DFT results

DFT (PBEsol) predicts that platinous sulfide (101) (No. 131) (15.1 Å film) has an electron affinity χ of 5.01 eV.

r2SCAN meta-GGA gives dilithium metasilicate (110) (No. 36) (4.7 Å film) an electron affinity χ of 1.39 eV.

In experiments on KCl (Fm-3m), the electron affinity is 0.413 eV. MS2 predicts that CsCl-type muriate of potash (110) (16.3 Å film) has an electron affinity χ of 0.95 eV.

revPBE gives hafnium(IV) silicate (010) (No. 65) (6.5 Å film) an electron affinity χ of 5.06 eV.

HSE06@PBE gives the (010) surface of In2Ga3P5 (Cm) (6.0 Å film) an electron affinity χ of 4.51 eV.

As measured, SiO2 (amorphous) has an electron affinity of 0.9 eV (300 K, approximate). r2SCAN meta-GGA gives the (100) surface of SiO2 (Pna21) (10.2 Å film) an electron affinity χ of 4.32 eV.

LDA+U gives the (010) surface of Li2MnO2F (Cc) (13.1 Å film) an electron affinity χ of 4.19 eV.

rSCAN gives NaLiSiH6 (110) (No. 216) (7.5 Å film) an electron affinity χ of 2.74 eV.

DFT-LDA gives a two-dimensional crystal of Sc4Se3Te3 (No. 10) (1 layer) an electron affinity χ of 5.15 eV.

In experiments on HfO2 (phase not stated), the electron affinity is 2.5 eV. DFT (PBEsol) gives the (100) surface of HfO2 (P42/nmc) (8.9 Å film) an electron affinity χ of 1.84 eV.

DFT (PBE) predicts that magnesium titanium trioxide (100) (No. 12) (12.7 Å film) has an electron affinity χ of 4.20 eV.

DFT-LDA gives the (110) surface of chalcopyrite MgSnAs2 (I-42d) (6.5 Å film) an electron affinity χ of 4.74 eV.

rev-vdW-DF2 predicts that a two-dimensional crystal of orthorhombic palladium disulfide (2 layers) has an electron affinity χ of 4.71 eV.

DFT (PBE) gives In2PSb (11-20) (No. 160) (8.9 Å film) an electron affinity χ of 4.00 eV.

revTPSS gives SrCd2As2 (0001) (No. 164) (22.0 Å film) an electron affinity χ of 3.65 eV.

optB88-vdW predicts that a sheet of BiSbSTe2 has an electron affinity χ of 4.44 eV.

Measurements on MoS2 (P63/mmc) find an electron affinity of 4 eV. DFT-LDA gives a two-dimensional crystal of 3R-moly disulfide (No. 160) (1 layer) an electron affinity χ of 4.22 eV.

HSE06 hybrid DFT predicts that lanthanum copper oxyselenide (100) (No. 129) (6.0 Å film) has an electron affinity χ of 2.02 eV.

Experiment gives ZnSe (F-43m) an electron affinity of 4.09 eV (approximate value). PBE+D3 predicts that a two-dimensional crystal of zinc monoselenide (No. 129) (2 layers) has an electron affinity χ of 3.74 eV.

DFT (PBEsol) predicts that a sheet of GaSe has an electron affinity χ of 3.75 eV.

DFT-LDA predicts that the (010) surface of Ga4AlAs5 (Cm) (4.0 Å film) has an electron affinity χ of 3.94 eV.

HSE06@PBE gives MgZn2Te3 (100) (No. 44) (10.9 Å film) an electron affinity χ of 3.14 eV.

HSE06 hybrid DFT predicts that SnGeTe2 (110) (No. 123) (12.2 Å film) has an electron affinity χ of 3.64 eV.

r2SCAN meta-GGA gives Cd5STe4 (11-20) (No. 160) (6.9 Å film) an electron affinity χ of 3.81 eV.